Simulation summary

formula  symmetry  system  method  result  experiment
Nb3B2  P4/mbm, #127  -  DFT (r2SCAN)  lattice parameter a 6.208 Å; c 3.292 Å  a = 6.185, c = 3.28 Å (tetragonal)
ScIr2Ga4  R-3m, #166  (0001) facet, 13.8 Å thick film  vdW-DF-cx  computed energy band gap 0.00 eV  -